Computed values

## otherwise H-covered Si(110), band of the Si-H stretch of SiH bonded to three Si (2 modes per cell) at the reacting site after the step SiH3CH3(g) → SiH2CH3* + H* (at two bonded surface atoms (bare Si and bare Si)), 1.3 nm² cell
DFT (PBEsol) results
remark: the product may have lower forms
⟨d⟩ of the stretching bonds: 1.510 angstrom

## amorphous SiO2 with 4.1 OH per nm², band of the O-H stretch of weakly hydrogen-bonded OH bonded to Si (one mode per cell) at the reacting site before the step O-H* + O-Hf(NEtMe)3* → (O)2Hf(NEtMe)2* + HNEtMe (earlier: Hf(NEtMe)4 binds at O-H and loses NEtMe as HNEtMe), 1.5 nm² cell
r²SCAN+rVV10 results
remark: one small patch, and a learned potential made the glass
⟨d⟩ of the stretching bonds: 0.966 angstrom
k$_{∥}$ (Cartesian, interatomic, along the bond): 47.7 eV/Å²
HB length (H...O): 2.37 angstrom

## β-Si$_{3}$N$_{4}$(0001) functionalized with NH$_{2}$ at 6.0/nm² and NH at 6.0/nm², band of the antisymmetric N-H stretch of hydrogen-bonded NH2 bonded to Si (the lower in wavenumber of 2 such; 3 modes per cell) at the reacting site after the step N-MoF5* + N2H4 → N-MoF4(NHNH2)* + HF (earlier: MoF6 binds at N-H and loses F as HF; one surface proton had also moved), cell area 1.5 nm²
DFT (PBEsol) results
remark: the product may have lower forms
⟨d⟩ of the stretching bonds: 1.026 angstrom